DFT results

Crystal & Symmetry & Case & Theory & Mean atomic volume [Å³/atom] \\
\hline
BaTiGe & P4/nmm & - & SevenNet-l3i5 (machine-learned potential) & 31 \\
trigonal ZrWMo4N6 & P3m1 & under an applied pressure of 8 GPa & PET-OMat-S (machine-learned potential) & 10 \\